compound & symmetry & functional & calculated energy gap including spin-orbit interaction [eV] \\
\hline
Sr2Ni3AuSb4 & P-4m2 & DFT (r2SCAN) & 0.00 \\
trigonal TaCr$_3$Ga$_2$C$_2$ & P3m1, #156 & DFT (r2SCAN) & 0.00 \\
tetragonal ZnAlSn$_2$As$_4$ & I$\bar{4}$2m, #121 & r2SCAN+rVV10 & 0.00 \\
hexagonal SrAuBi & P$\bar{6}$m2, #187 & hybrid DFT (HSE06) & 0.00 \\
monoclinic Li$_6$Sb$_2$S$_7$ & C2/m, #12 & hybrid DFT (HSE06) & 0.00 \\
SrMg5Au3 & Cmcm & DFT (r2SCAN) & 0.00 \\
tetragonal Sr$_2$Pt$_4$AlGe$_3$ & P$\bar{4}$m2, #115 & DFT (r2SCAN) & 0.00 \\
monoclinic CoSbSe & P2/m, #10 & DFT (r2SCAN) & 0.00 \\
monoclinic HfZrFe & C2/m, #12 & DFT (r2SCAN) & 0.00 \\
orthorhombic LaY$_2$Au$_6$ & Immm, #71 & DFT (r2SCAN) & 0.00 \\
orthorhombic LaRh$_3$SnB & Cmcm, #63 & DFT (r2SCAN) & 0.00 \\
hexagonal AgTa$_4$S$_8$ & P6$_3$/mmc, #194 & hybrid DFT (HSE06) & 0.00 \\
Ta3Rh4Cu & Pmma & DFT (r2SCAN) & 0.00 \\
orthorhombic Sc$_2$TaN$_3$ & Pnma, #62 & hybrid DFT (HSE06) & 0.00 \\
orthorhombic NaHg$_5$ & Cmmm, #65 & DFT (r2SCAN) & 0.00 \\
orthorhombic VCrIrPt & Pmmm, #47 & DFT (r2SCAN) & 0.00 \\